{"compound": "GaN doped with carbon", "method": "VASP (PBE+U)", "level above the valence edge [eV]": 0.8810, "log10 of the hole capture coefficient [cm³/s]": -6.81, "DLTS peak temperature [K]": 402, "radiative electron capture coefficient [10⁻¹³ cm³/s]": 0.485}
{"compound": "Sr center in a 600 nm layer of Ga19In17N36 doped at 1·10¹⁷ cm⁻³", "method": "VASP (PBE+U)", "level above the valence edge [eV]": 0.7518, "log10 of the SRH lifetime [s]": -9.17, "open-circuit voltage [V]": 1.19, "log10 of the dark current [A/cm²]": -15.1}